wurtzite AlN [P63mc], Ga on Al's site next to a vacancy of N, in its lowest form at each charge by hybrid DFT (HSE06) (remark: not checked against measurements) => transition level above the valence band top at a hydrostatic volume change of -1.5% (+1/0) 4.077 eV, transition level above the valence band top at a hydrostatic volume change of +1.5% (+1/0) 4.072 eV, transition level above the valence band top at -2% biaxial strain in the (001) plane (+1/0) 4.194 eV, transition level above the valence band top at +2% biaxial strain in the (001) plane (+1/0) 3.822 eV, transition level above the valence band top at -1% strain under uniaxial stress along [100] in the most favourable orientation (+1/0) 4.086 eV, transition level above the valence band top at +1% strain under uniaxial stress along [100] in the most favourable orientation (+1/0) 4.013 eV